Simulation summary

α-Al2O3 (R-3c), F on O's site next to Mg on Al's site, charge +1, spin 1/2, about C1 symmetry, nucleus: Al with 6 O at 1.82 to 2.08 Å, 2.08 Å from the atom with the most spin by PBEsol on HSE06 geometries (remark: HSE06, which gave the structure, may spread the hole too far; the isotropic part lacks core polarization) -> ²⁷Al isotropic hyperfine coupling constant -7.00 MHz, ²⁷Al dipolar hyperfine coupling b (A_∥ = a_iso + 2b) 0.43 MHz
AlN (aluminum nitride), Ti–O defect pair (Ti_Al–O_N), charge -1, spin 3/2, about C1 symmetry, nucleus: Al with 4 N at 1.87 to 1.90 Å, 5.3 Å from the atom with the most spin by HSE06 (remark: the isotropic part lacks core polarization) -> ²⁷Al isotropic hyperfine coupling constant 8.28 MHz, ²⁷Al dipolar hyperfine coupling b (A_∥ = a_iso + 2b) 0.51 MHz